Calculated properties

Formula	Space group	Case	Functional	Remark	Result
In2GaGeS3	P-3m1	-	r²SCAN with independent particles and HSE06's gap	-	polarization anisotropy of the absorption onset 1.10 eV; high-frequency dielectric constant ε∞ in the independent-particle approximation 7.57; theoretical maximum solar cell efficiency for a film 500 nm thick 15.0 %; absorption coefficient at 589 nm 2.53 per μm
InGePS	P63mc	-	r²SCAN+rVV10	-	shear elastic modulus 22 GPa; modulus of elasticity in tension 53 GPa
Tb4As3	I-43d	-	linear response in r²SCAN	-	λ 0.81
Mg4Ni6Ge2AsO16	C2/m	-	r2SCAN	-	cell volume per atom 9.9 A^3/atom
HgCd5O6	C2/m	-	HSE06	-	calculated VBM–CBM gap 0.26 eV
As2Te2Se	R-3m	temperature: 900, bands: hse06, carriers: electrons, doping: 19	phonons at Γ and the response to a field (r²SCAN+rVV10)	-	low-frequency dielectric constant used as input to AMSET 218.8; effective energy of the polar optical phonons 22 meV
Sr3Pd2O5	Immm	(001)-oriented surface	r²SCAN+rVV10	-	γ_surf 0.87 J/m2
CuPN2	I-42d	-	HSE06	-	calculated direct band gap 3.64 eV
ScMnPd2	P4/mmm	-	r2SCAN	-	cell volume per atom 16.1 A^3/atom
Hf2Co2SnSb	P-4m2	-	r2SCAN	-	heat of formation -0.51 eV/atom
CaCuP	P63/mmc	(10-13)-oriented surface	r²SCAN+rVV10	-	γ_surf 1.27 J/m2
MnAl6C4	P-3m1	-	r2SCAN	-	shear elastic modulus 93 GPa; modulus of elasticity in tension 227 GPa
Mg7CrS8	I4/mmm	temperature: 300	Boltzmann equation in PET-OMat, on a structure that the potential relaxed and DFT didn't	-	MLIP-predicted mean relative line width of the phonon modes at 300 K from the Peierls-Boltzmann equation 2.41 %; MLIP-BTE ratio of four-phonon to total scattering for heat-conducting modes at T = 300 K 16.5 %; MFP below which phonons contribute 50% of κ_lat at 300 K (ML potential, BTE) 40.3 nm
TlAgGeTe3	Cc	(010)-oriented surface	r2SCAN	perhaps lowered by a distortion	γ_surf 0.15 J/m2
AgCu4Ta3O12	P-1	temperature: 300	Boltzmann equation in r²SCAN+U	-	mean phonon Γ/ω (r2SCAN+U, 300 K) 2.3 %; coherence fraction κC/κL at 300 K (r2SCAN+U, BTE) 24.13 %
CsSiCl3	R3m	-	r²SCAN+rVV10	-	cell volume per atom 31.1 A^3/atom